DFT results

Calculations on a substitutional Pt atom in diamond cubic Si (charge +1, spin 1/2, about C3v symmetry, nucleus: Si with 4 Si at 2.35 to 2.37 Å, 7.79 Å from the atom with the most spin, mean of 3 alike) with DD-PBE0 on HSE06 geometries (remark: the isotropic part lacks core polarization) yield an isotropic ²⁹Si hyperfine coupling a of -9.59 MHz and an axial ²⁹Si hyperfine coupling b (A∥ = a + 2b) of -2.04 MHz.